Simulation summary

## Al8Au (I4/mmm, tetragonal), (001) surface plane, 4.0 Å film
MGGAC results
workfunction: 4.58 eV

## NbZr2, (100) film, about 8 Å thick, with Mo for the outermost Nb
HSE results
workfunction: 3.33 eV

## TiTa (Cmmm), (100) surface, 9.3 Å film
GGA-PBEsol results
workfunction: 4.68 eV

## ordered Hf0.8Zr0.2C (I4/m, tetragonal), (110) surface plane, 20.7 Å film
GGA-PBEsol results
workfunction: 3.82 eV

## RhLaP (P63/mmc, hexagonal), (11-20) surface plane, 6.1 Å film
r²SCAN results
workfunction: 3.30 eV

## CaCo4Sn6 (I-42m), (001) surface, 13.9 Å film
r²SCAN+rVV10 results
workfunction: 4.65 eV

## Al3RhMg3Si2 (P-62m, hexagonal), (10-10) surface plane, 5.8 Å film
r²SCAN+SOC results
workfunction: 4.28 eV

## Ni3V2 (Cmcm, orthorhombic), (100) surface plane, 6.3 Å film
GGA-PBEsol results
workfunction: 4.95 eV

## TaMo (I4/mmm), (110) surface, 11.2 Å film
HSE results
workfunction: 4.00 eV

## CuPt2 (Cmcm, orthorhombic), (001) surface plane, 7.7 Å film
rMS-RPBEl results
workfunction: 5.17 eV

## AlCuRu4Mo2 (R-3m, rhombohedral), (11-20) surface plane, 6.4 Å film
GGA-PBEsol results
workfunction: 4.88 eV

## MoIr4Cu3Al4 (C2), (100) surface, 12.2 Å film
GGA-PBEsol results
workfunction: 4.81 eV

## Cr2La2CSi2 (I4/mmm, tetragonal), (100) surface plane, 7.9 Å film
r²SCAN results
workfunction: 2.95 eV

## Sc5In4Ga (P4/mmm), (101) surface, 9.4 Å film
r²SCAN+SOC results
workfunction: 3.57 eV

## InZnNi4Hf2 (P-3m1, trigonal), (10-10) surface plane, 10.8 Å film
HSE results
workfunction: 3.82 eV

## ScCoC2 (P4/nmm), (100) surface, 15.0 Å film
DFT-LDA results
workfunction: 4.19 eV